Ta3Sn (Pm-3n) by r²SCAN -> magnetization M 0.00 μB/atom
orthorhombic CoAcO$_3$ (Imma) by r2SCAN+U -> magnetization M 0.40 μB/atom
tetragonal Al$_2$GaHf (P4/mmm) by r²SCAN -> magnetization M 0.00 μB/atom
orthorhombic Cu$_2$BaO$_4$ (Imma) by r2SCAN+U -> magnetization M 0.00 μB/atom
tetragonal CrBa$_3$O$_5$ (I4/mcm) by r2SCAN+U -> magnetization M 0.00 μB/atom
trigonal Th$_2$KN$_3$ (P$\bar{3}$m1) by r²SCAN -> magnetization M 0.00 μB/atom
orthorhombic Al$_4$PdRu$_3$ (Pmmm) by r²SCAN -> magnetization M 0.00 μB/atom
PtAl2Se4 (P-3m1) by rev-vdW-DF2 -> magnetization M 0.00 μB/atom
K5Ba3Bi4Hf4O24 (P-43m) by LDA -> magnetization M 0.00 μB/atom
trigonal ordered Na$_{0.5}$Li$_{0.5}$Zr$_2$N$_3$ (P3$_1$12) by r²SCAN -> magnetization M 0.00 μB/atom
Li4Cu(C6H4O3N)4(OH)·3H2O (P1) by r2SCAN+D4 -> magnetization M 0.00 μB/atom
orthorhombic Rh$_3$NaO$_6$ (Cmcm) by r²SCAN (remark: the magnetic order is undecided) -> magnetization M 0.07 μB/atom